Simulation summary

G0W0 with spin-orbit coupling run on Cs2AlTi2BO8 [Pna21] finished: computed band gap = 6.91 eV